First-principles data

PBEsol run on TiV2NbO8 (Pm, no. 6), -1% biaxial strain in the (010) plane finished: D(E) averaged from about 0.4 eV below to about 0.4 eV above EF = 0.374 states/eV per atom, spin polarization near the Fermi level = 73.13 %, highest spin moment of any atom = 1.202 μ_B, energy difference ΔE with respect to the unstrained lattice = 2.526 meV per atom, ⟨σ∥⟩ (tension positive) = -2.172 GPa
RPBE run on Ta3AlC2 (P6_3/mmc, no. 194) finished: D(E) averaged from about 0.4 eV below to about 0.4 eV above EF = 0.202 states/eV per atom
r²SCAN run on Sn3Hf3P5N3 (P-6), on the lattice of Sn3Ge3P5N3 finished: D(E) averaged from about 0.4 eV below to about 0.4 eV above EF = 0.153 states/eV per atom
PBEsol run on Sr3MgFe2O6 (P4/mmm, no. 123) finished: D(E) averaged from about 0.4 eV below to about 0.4 eV above EF = 0.358 states/eV per atom, spin polarization near the Fermi level = -71.67 %, highest spin moment of any atom = 2.741 μ_B
PBE run on NbSTe (F-43m, no. 216) finished: D(E) averaged from about 0.4 eV below to about 0.4 eV above EF = 0.673 states/eV per atom
LDA run on PdAu4Cu3Sn4 (C2/m, no. 12), -3.6% uniaxial strain along [001], other dimensions held finished: D(E) averaged from about 0.4 eV below to about 0.4 eV above EF = 0.309 states/eV per atom, tension-positive uniaxial stress = -7.691 GPa
LDA run on K3NaCrCl6 (R-3m, no. 166), at 4 GPa finished: D(E) averaged from about 0.4 eV below to about 0.4 eV above EF = 0.205 states/eV per atom, spin polarization near the Fermi level = 100 %, highest spin moment of any atom = 3.920 μ_B
PBEsol run on NaMg14Nb (P-6m2, no. 187), +1.5% biaxial strain in the (11-20) plane finished: D(E) averaged from about 0.4 eV below to about 0.4 eV above EF = 0.553 states/eV per atom, ⟨σ∥⟩ (tension positive) = 0.976 GPa
PBE run on Ti10Ge5Si (Amm2, no. 38), +2% biaxial strain in the (100) plane finished: D(E) averaged from about 0.4 eV below to about 0.4 eV above EF = 0.713 states/eV per atom
PBE run on WSiC2 (P3m1) finished: D(E) averaged from about 0.4 eV below to about 0.4 eV above EF = 0.335 states/eV per atom
PBE run on Hf4AlN3 (P6_3/mmc, no. 194) finished: D(E) averaged from about 0.4 eV below to about 0.4 eV above EF = 0.232 states/eV per atom
r²SCAN run on TaWN2 (Cm), +1.6% biaxial strain in the (001) plane, other dimensions held finished: D(E) averaged from about 0.4 eV below to about 0.4 eV above EF = 0.402 states/eV per atom, energy difference ΔE with respect to the unstrained lattice = 12.03 meV per atom, ⟨σ∥⟩ (tension positive) = 9.787 GPa